DFT results

GaSc4YN6 [P-3m1] | PBEsol | bulk modulus B_0 204 GPa
B2NP [P-4m2] | GFN1-xTB (tight binding) | bulk modulus B_0 241 GPa
TaHf2ZrN4 [P2/m] | SevenNet-0 (machine-learned potential) | bulk modulus B_0 295 GPa
ReMnNb10 [I4/mmm] | PBEsol | bulk modulus B_0 203 GPa